DFT results

crystal	space group	functional	static dielectric constant
BaAl2O(BO3)2	R32	DFT (r2SCAN)	5.8
LaAgNb2O7	I-4m2	DFT (r2SCAN)	69.3
Pb3Fe2F12	P-1	r2SCAN+U and HSE06	22.0
AgMg₃(CO₃)₄	C2	r2SCAN and HSE06	8.3
CsH₂F₃	P2₁2₁2₁	DFT (r2SCAN)	5.7
CsNaTiF₆	Pbcm	DFT (r2SCAN)	7.9
3R-ZrCl₂	R3m	r2SCAN and r2SCAN+rVV10	9.3
Y₂Te₄O₁₁	C2/c	DFT (r2SCAN)	22.1